Calculated properties

Rb₂PdPtS₃ (No. 69) by r²SCAN+rVV10 => atomic volume 25.6 Å3/atom
BaSrSiO₄ (No. 19) by PBEsol ΔSCF => ΔE_Stokes(Ce³⁺) 0.29 eV
Mn₂FeNbO₆(112̄0) (No. 146) by HSE06, as a correction to r²SCAN+U+rVV10 (remark: a learned potential puts a cut that couldn't be used 0.29 J/m² lower) => HSE06 ionisation potential (IP) 6.43 eV, hybrid-functional (HSE06) electron affinity at the most stable facet 3.67 eV
Zr₃TiN₄ (No. 166) by DFT (r2SCAN) => bulk modulus B_0 266 GPa
NdPaO₄ (No. 123) by DFT (r2SCAN) (remark: 4f moments left out) => net spin moment 0.00 μB per atom
Fe₂Co₃(107) (No. 139) by DFT (r2SCAN) => surface energy per unit area 2.81 J/m2
Cu₁₁Au₇Si₂(021) (No. 5) by DFT (r2SCAN) => surface energy per unit area 1.22 J/m2
LaHgBi (No. 129) by optB86b-vdW => formation energy from the elements -0.68 eV/atom
EuMg₇Ga₈Al₈O₃₂ (No. 5) by DFT (r2SCAN) => formation energy from the elements -2.79 eV/atom
Pt2ThO4 (I41/a), N on O's site by the study of a defect (r²SCAN, against HSE06's band edges) => formation energy of the defect with the Fermi level at mid-gap, under growth conditions that favour it 2.02 eV
W₂GeSi₃(001) (No. 129) by DFT (r2SCAN) => surface energy per unit area 1.50 J/m2
Mn₃(AsO₄)₂ (No. 212) by r²SCAN+U => shear modulus 47 GPa, E 124 GPa
BHS(112̄3) (No. 160) by r²SCAN+rVV10 => surface energy per unit area 0.49 J/m2
NaCl-type LaO by DFT (r2SCAN) => mean surface energy of the equilibrium morphology 0.92 J/m2, area fraction of the dominant facet family in the Wulff shape 63 %, flatness of the Wulff construction 1, particle elongation (Gibbs–Wulff construction) 1, Wulff crystal sphericity 0.90, nanoparticle formation energy (size 5 nm) -2.926 eV/atom
LiTa₂N₃ (No. 193) by DFT (r2SCAN) => formation energy from the elements -1.35 eV/atom
V₃Ni₁₀Ga(112̄) (No. 12) by DFT (r2SCAN) => E_vac − E_F 5.00 eV
Li₂MgAl₄Te₈ (No. 5) by r²SCAN+rVV10 => atomic volume 30.9 Å3/atom
Rh₃PdIn₄ (No. 139) by r²SCAN+rVV10 => shear modulus 58.6 GPa, E 158 GPa
PbV₂O₆ (No. 60) by DFT (r2SCAN) => crystal density 5.98 g cm⁻³, cohesion energy 5.53 eV/atom; vs lab value: PbV2O6 (Pnma): density = 5.88 g/cm³
Bi₂OF₄ (No. 63) by DFT (r2SCAN) => shear modulus 28 GPa, E 76 GPa
CdNi₁₂O₆(OH)₁₀F₄ (No. 12) by r²SCAN+U => mean surface energy of the equilibrium morphology 0.50 J/m2, area fraction of the dominant facet family in the Wulff shape 34 %, flatness of the Wulff construction 1.22, particle elongation (Gibbs–Wulff construction) 2.65, nanoparticle formation energy (size 5 nm) -1.308 eV/atom
Bi₂₆ThTe₁₁Se₈S₃ (No. 146) by vdW-DF-cx => net spin moment 0.00 μB per atom
Ag₄TiSiS₆ (No. 143) by DFT (r2SCAN) => crystal density 5.04 g cm⁻³, signed distance to the hull of all other phases (positive above) 101 meV/atom, cohesion energy 3.77 eV/atom
FeB₂ (No. 51) by DFT (r2SCAN) => maximum local magnetic moment 1.56 Bohr magnetons, saturation magnetisation μ_0M_s 0.00 T, abs((N_↑ − N_↓)/(N_↑ + N_↓)) at E_F 0.00 %, E(lowest non-FM order) − E(FM) -22 meV per magnetic atom